{"formula": "surface reaction Ru(CO)5_ads → Ru(CO)4_ads + CO_ads on Ru(0001) with an O precoverage of 5.0 × 10¹⁴ atoms/cm²", "case": "supercell area of 1.59 nm²", "xc": "harmonic transition-state theory on r2SCAN+rVV10//rev-vdW-DF2", "remark": "the same calculation in rev-vdW-DF2 missed its lab check on clean surfaces' barriers; may be too fast, as any rise to the separated fragments isn't counted", "log10 of the reaction probability per collision from the gas (300 °C, if the layer doesn't block it)": 0.0}